Simulation summary

Al5As2Sb3 (Cm); OFR2; calculated smallest direct gap: 1.470 eV
RbH2OF (Pnma); HSE06 hybrid DFT; calculated band gap: 7.35 eV
IrAsTe (Pmn21), neutral Ir-on-Te antisite, 24-atom cell; r2SCAN meta-GGA; mean outward shift of the defect site's first shell of neighbours: -0.103 Å; largest shift of a host atom: 0.202 Å
Pu2O2S (P-3m1), neutral Pu vacancy, 30-atom cell; r2SCAN meta-GGA; net spin moment of the cell: 52 μB; largest spin moment on one atom: 4.869 μB
RbUO3 (Pm-3m), K substituting for Rb, 1 in 8; DFT (PBEsol); net spin moment of the cell: 8 μB; largest spin moment on one atom: 0.849 μB
HfTaSi, (001) film, about 7 Å thick (on the ordered crystal's own axes), with Ti for the outermost Hf; DFT (PBEsol); mean distance to the nearest neighbour: 2.693 Å; height between the outermost atoms: 4.426 Å; distance from a replaced site to the nearest atom of the rest of the film: 2.696 Å
TiBi2 (I4/mcm), (101) surface, 4.5 Å film; HSE06 hybrid DFT; work function: 4.18 eV
Sr2Au (Pnnm), (001) surface plane, 6.7 Å film; DFT (PBEsol); work function: 2.78 eV
PtPd3Ag2 (P21/m), (001) surface plane, 8.4 Å film; vdW-DF-C09; calculated band gap: 0.00 eV
RbKNaSb (F-43m), (110) surface plane, 5.8 Å film; TASK; calculated band gap: 0.83 eV
Ti4ZnN2 (Cmcm), neutral C interstitial, 42-atom cell; r2SCAN+D3(BJ); density of states within about 0.4 eV of the Fermi level: 0.413 states/eV per atom
Ti10Ga6N (P-31m), Bi substituting for Ti (site 2 of 3), 1 in 20; r2SCAN meta-GGA; lattice constant a: 7.634 Å; lattice constant c: 5.270 Å; mean distance from the doped site to its 8 nearest neighbours: 2.777 Å; change in volume per atom: 2.096 %